Calculated properties

| Formula | Symmetry | Case | Theory | Remark | Result | measured |
|---|---|---|---|---|---|---|
| Janus SnSSe | P3m1 | sheet, 2 layers | r²SCAN+rVV10 | - | calculated lowest direct band-gap energy E_dir 1.509 eV | - |
| monoclinic ordered Mg₀.₂₅Cd₀.₂₅Zn₀.₅O | Cm | (010) surface plane, 5.0 Å thick | GGA-PBEsol | - | VBM depth below vacuum 5.73 eV | - |
| monoclinic Zr₅Al₂C₃ | C2/m | neutral Al monovacancy, 30-atom cell, chemical potentials of the pure elements | GGA-PBE | doubtful: it includes the strain energy of another functional's geometry | formation energy 2.56 eV | - |
| monoclinic In₂Te₂S | Cm | Cd substituting for In (next to 1 S and 3 Te), on 1 of 12 sublattice sites | DFT-LDA | doubtful | electronic density of states near the Fermi level (within about 0.4 eV) 0.151 states/eV per atom | - |
| monoclinic ordered Sn₀.₂₅Si₀.₇₅ | Cm | - | GGA-PBE | - | lattice constant a 11.33 Å; cell length b 4.049 Å; lattice parameter c 13.28 Å; β angle of the conventional unit cell 91.17 deg | - |
| trigonal Na₂BaMgPNO₈ | P3 | - | GGA-PBE | - | CBM effective mass 0.62 mₑ | - |
| trigonal Ag₂LiCl₂Br | P3m1 | neutral Ag monovacancy (next to 3 Br and 3 Cl), periodic cell with 24 atoms | PBE+D3(BJ) | doubtful | net spin magnetic moment per cell 0.001 μB; highest spin magnetic moment among all atomic sites 0.000 μB | - |
| cubic NaO₃I | P2₁3 | - | GGA-PBE | doubtful: it includes the strain energy of another functional's geometry | formation energy per atom -0.91 eV/atom | NaO3I (Pnma): formation enthalpy -470 kJ/mol (298 K) |
| hexagonal Mg₂Sc | P6₃/mmc | (101̄0) surface plane, 5.5 Å thick | PET-OMAD-S (machine-learned potential) | - | E_surf 0.83 J m⁻² | - |
| BiInO3 | Pnma | (100) surface, 6.1 Å film | GGA-PBE | - | calculated bandgap energy 1.89 eV | - |
| hexagonal ordered Ge₀.₅Si₀.₅C | P6₃mc | - | GFN1-xTB (tight binding) | - | calculated maximum gap around the Fermi energy 3.015 eV; calculated occupied-unoccupied gap 3.015 eV | - |
| cubic ordered PbTe₀.₂₅S₀.₇₅ | Pm3̄m | - | GGA-PBE | - | maximum phonon frequency at Γ (simulation cell) 106.9 cm⁻¹ | - |